r²SCAN+rVV10 predicts that an I-42d AgAlS2(101)/I4/mmm Ba2ZnN2(001) stack has a work of separation per unit area of 1.12 J/m^2, a shortest nearest-neighbour distance across the interface of 1.79 Å and an interface dipole (ID) of 2.93 eV.
r²SCAN+rVV10 predicts that a Fm-3m Au(111)/I4_1/a CaWO4(101) stack, coincidence cell 2 (remark: this method failed a lab check: work of separation) has a work of separation per unit area of 0.576 J/m^2.
r²SCAN+rVV10 predicts that Fm-3m Co2FeAl(100) on I4/mmm Ba2SnO4(001) (remark: this method failed a lab check: work of separation) has a work of separation per unit area of 1.40 J/m^2.
r²SCAN+rVV10 predicts that a Pnma BeAl2O4(100)/Pnma AlO2H(100) stack has a work of separation per unit area of 1.53 J/m^2, a shortest nearest-neighbour distance across the interface of 1.85 Å and an interface dipole (ID) of 0.906 eV.
r²SCAN+rVV10 gives a R-3 BaSnF6(11-20)/R-3m LaCuO2(01-12) stack a work of separation per unit area of 0.552 J/m^2, a shortest nearest-neighbour distance across the interface of 2.60 Å and an interface dipole (ID) of 0.318 eV.
r²SCAN+rVV10 predicts that an I4/mmm In(101)/R3m GeTe(11-20) stack (remark: this method failed a lab check: work of separation) has a work of separation per unit area of 0.666 J/m^2.
r²SCAN+rVV10 gives a Fm-3m Au(110)/P6_3mc InN(11-20) stack (remark: this method failed a lab check: work of separation) a work of separation per unit area of 1.70 J/m^2.
r²SCAN+rVV10 gives F-43m SiC(110) on P63/mmc BaAgSb(11-20) a work of separation per unit area of 1.34 J/m^2, a shortest nearest-neighbour distance across the interface of 2.19 Å and an interface dipole (ID) of 1.95 eV.
r²SCAN+rVV10 predicts that a P-3m1 TiSe2(0001)/R-3c Al2O3(0001) stack (remark: this method failed a lab check: work of separation) has a work of separation per unit area of 0.449 J/m^2.
r²SCAN+rVV10 predicts that a P4/nmm LaOCl(001)/Pnma Sb2Se3(100) stack, coincidence cell 2 has a work of separation per unit area of 0.176 J/m^2, a shortest nearest-neighbour distance across the interface of 3.23 Å and an interface dipole (ID) of 0.167 eV.
r²SCAN+rVV10 predicts that I4/m CsAgO(100) on R-3 Y6WO12(01-12) has a work of separation per unit area of 1.45 J/m^2, a shortest nearest-neighbour distance across the interface of 2.25 Å and an interface dipole (ID) of -0.816 eV.
r²SCAN+rVV10 gives a R-3m RbDyO2(10-14)/Fd-3m La2Zr2O7(110) stack a work of separation per unit area of 1.11 J/m^2, a shortest nearest-neighbour distance across the interface of 2.01 Å and an interface dipole (ID) of -0.862 eV.